Computed values

SiO₂(101) surface (α-cristobalite) bearing 4.9 OH/nm² as single silanols, reaction O-SiH2I* + H2O → O-SiH2(OH)* + HI (co-reactant's ligand exchange; following O-H* + SiH2I2 → O-SiH2I* + HI; the grafted Si is bonded to one O of the surface), 1.63 nm² simulation cell
functional: transition-state theory on ωB97M-V//r²SCAN+rVV10 with a CCSD(T) cluster correction
remark: r2SCAN+rVV10 missed its lab check on barriers
base-10 logarithm of the per-site rate (s⁻¹, per free site) of barrier crossing from the gas at 1 Torr and 100 °C: -0.4
base-10 logarithm of the per-site rate (s⁻¹, per free site) of barrier crossing from the gas at 1 Torr and 200 °C: -0.2
base-10 logarithm of the per-site rate (s⁻¹, per free site) of barrier crossing from the gas at 1 Torr and 300 °C: 0.0
base-10 logarithm of the per-site rate (s⁻¹, per free site) of barrier crossing from the gas at 1 Torr and 400 °C: 0.2
log10(k/s⁻¹) from the adsorbed state at 100 °C: 2.8
log10(k/s⁻¹) from the adsorbed state at 200 °C: 4.7

β-Si₃N₄(0001) facet functionalized with F at 6.0/nm² and NH at 6.0/nm², ligand transfer F* + AlCl(CH3)2 → CH3* + AlFCl(CH3), which hands CH3 to a top Si atom (originally bonded to 3 N and 1 F), in-plane supercell area: 1.50 nm2
functional: transition-state theory on ωB97M-V//r²SCAN+rVV10
remark: r2SCAN+rVV10 missed its lab check on barriers; a higher saddle may lie on the way
log10 of the rate per empty site in s⁻¹ for gas-phase reactant at 1 Torr crossing the barrier at 150 °C: -12.8
log10 of the rate per empty site in s⁻¹ for gas-phase reactant at 1 Torr crossing the barrier at 250 °C: -10.6
log10 of the rate per empty site in s⁻¹ for gas-phase reactant at 1 Torr crossing the barrier at 350 °C: -9.1
log10(k/s⁻¹) from the adsorbed state at 150 °C: -10.4
log10(k/s⁻¹) from the adsorbed state at 250 °C: -6.3
log10(k/s⁻¹) from the adsorbed state at 350 °C: -3.5

(111)A-oriented GaAs with a clean 2×2 surface, reaction Al(CH3)3(g) → Al(CH3)2* + CH3* (dissociative adsorption; Al(CH3)2 goes to the As atom and CH3 to the Ga atom) at two bonded surface atoms (bare Ga and bare As), 1.66 nm² simulation cell
functional: transition-state theory on HSE06-D3(BJ)//r²SCAN+rVV10
remark: r2SCAN+rVV10 missed its lab check on barriers
base-10 logarithm of the per-site rate (s⁻¹, per free site) of barrier crossing from the gas at 1 Torr and 550 °C: 4.2
base-10 logarithm of the per-site rate (s⁻¹, per free site) of barrier crossing from the gas at 1 Torr and 700 °C: 3.5
log10(k/s⁻¹) from the adsorbed state at 400 °C: 11.7
log10(k/s⁻¹) from the adsorbed state at 550 °C: 11.8
log10(k/s⁻¹) from the adsorbed state at 700 °C: 11.9

Al₂O₃(0001) (α phase, clean surface), etch step COF2(g) → COF (on 1 Al and 1 O) + F (on 1 Al), with the surface's Al-Al, Al-O and Al-O parted (COF2 breaking its C-F bond), lateral cell size: 1.37 nm²
functional: transition-state theory on RPBE//r²SCAN+rVV10
remark: not checked against measurements; a higher saddle may lie on the way; a lower path may exist
log10 reaction rate (s⁻¹ per free site, from gas, 1 Torr, 250 °C): -2.2
log10 reaction rate (s⁻¹ per free site, from gas, 1 Torr, 600 °C): -0.7
log10(k/s⁻¹) for barrier crossing from the adsorbed state at 25 °C: 2.4
log10(k/s⁻¹) for barrier crossing from the adsorbed state at 250 °C: 6.6
log10(k/s⁻¹) for barrier crossing from the adsorbed state at 600 °C: 8.9

fivefold-coordinated site on GaF₃(011̄2), ligand transfer F* + HBr → Br* + HF, which hands Br to a top Ga atom (originally bonded to 5 F), in-plane supercell area: 2.01 nm2
functional: transition-state theory on ωB97M-V//r²SCAN+rVV10
remark: r2SCAN+rVV10 missed its lab check on barriers; a higher saddle may lie on the way; a lower path may exist; the products lie above the transition state; the saddle covers only a later part of the step
log10 of the rate per empty site in s⁻¹ for gas-phase reactant at 1 Torr crossing the barrier at 250 °C: 4.4
log10 of the rate per empty site in s⁻¹ for gas-phase reactant at 1 Torr crossing the barrier at 350 °C: 4.1
common logarithm of k in s⁻¹ from the starting state of the path, 150 °C: 4.3
common logarithm of k in s⁻¹ from the starting state of the path, 250 °C: 6.1
common logarithm of k in s⁻¹ from the starting state of the path, 350 °C: 7.3

Si(110), with one H on each top Si atom, etch step (*Si)(*SiH)2SiH + NF2(g) → (*Si)(*SiH)2Si• + NHF2(g) (NF2• taking H), 1.25 nm² cell
functional: transition-state theory on rev-vdW-DF2//r²SCAN+rVV10
remark: r2SCAN+rVV10 missed its lab check on barriers; semilocal DFT tends to lower or remove radicals' barriers
log10 reaction rate (s⁻¹ per free site, from gas, 1 Torr, 25 °C): 0.1
log10 reaction rate (s⁻¹ per free site, from gas, 1 Torr, 250 °C): 1.2
log10 reaction rate (s⁻¹ per free site, from gas, 1 Torr, 600 °C): 2.0
log10(k/s⁻¹) for barrier crossing from the adsorbed state at 25 °C: 8.4

(111) surface of germanium with one H atop every top-layer Ge atom, etch step (*Ge)3Ge(OCH3) + HF(g) → (*Ge)2GeF(OCH3) + *GeH (HF breaking the Ge-Ge back bond), in-plane supercell area: 1.25 nm2
functional: transition-state theory on r²SCAN+rVV10
remark: this method missed its lab check on barriers
log10 of the rate per empty site in s⁻¹ for gas-phase reactant at 1 Torr crossing the barrier at 25 °C: -21.5
log10 of the rate per empty site in s⁻¹ for gas-phase reactant at 1 Torr crossing the barrier at 250 °C: -10.9
log10 of the rate per empty site in s⁻¹ for gas-phase reactant at 1 Torr crossing the barrier at 600 °C: -5.2
log10(k/s⁻¹) from the adsorbed state at 25 °C: -20.9
log10(k/s⁻¹) from the adsorbed state at 250 °C: -6.5
log10(k/s⁻¹) from the adsorbed state at 600 °C: 1.2

Ge(001)-(2×1):H, reaction GaCH3(g) + H* → GaH(CH3)* (insertion in a surface bond) at a surface Sn atom next to Ge, 2.56 nm² simulation cell
functional: transition-state theory on r²SCAN+rVV10
remark: not checked against measurements
base-10 logarithm of the per-site rate (s⁻¹, per free site) of barrier crossing from the gas at 1 Torr and 300 °C: 3.7
base-10 logarithm of the per-site rate (s⁻¹, per free site) of barrier crossing from the gas at 1 Torr and 400 °C: 3.5
base-10 logarithm of the per-site rate (s⁻¹, per free site) of barrier crossing from the gas at 1 Torr and 500 °C: 3.4
log10(k/s⁻¹) from the adsorbed state at 300 °C: 10.0
log10(k/s⁻¹) from the adsorbed state at 400 °C: 10.3
log10(k/s⁻¹) from the adsorbed state at 500 °C: 10.6